Task: estimate the hybrid DFT (HSE06) result for ordered InP₀.₁₂₅As₀.₇₅Sb₀.₁₂₅ in R3m, #160.
Answer: computed band gap 0.00 eV

Q: What does HISS give for ordered TiTa₀.₅Nb₀.₅Cu₄ in C2/m, #12?
A: The volume is 13.3 Å³/atom.

Task: estimate the PET-OMat-S (machine-learned potential) result for Ta₂NbV₃Mn₆ in Cmmm, #65 (+1% biaxial strain in the (010) plane).
Answer: volume 13.3 Å³/atom

Task: estimate the PBEsol+DMFT result for TiAlO₃ in R3̄, #148 (+1% biaxial strain in the (0001) plane, other dimensions held).
Answer: largest lasting moment of a d shell in the paramagnet 0.652 μB, largest instantaneous moment of a d shell 1.357 μB and mass enhancement of the quasiparticles 2.277

Task: estimate the DFT (r2SCAN) result for W₂TiSiC₄ in P3m1, #156 (+2% biaxial strain in the (0001) plane, other dimensions held).
Answer: lowest optical phonon at the zone centre (negative if imaginary) 70.60 cm⁻¹

Task: estimate the HISS result for NiGe2 in I4/mcm.
Answer: volume 13.9 Å³/atom

Task: estimate the MACE-MPA-0 (machine-learned potential) result for Au₂Cu₂SnSb in I4mm, #107 (-1% biaxial strain in the (001) plane).
Answer: volume 18.9 Å³/atom

Q: What does hybrid DFT (HSE06) give for Ta3Pt4 in I4/mmm?
A: The density of states within about 0.2 eV of the Fermi level is 0.329 states/eV per atom.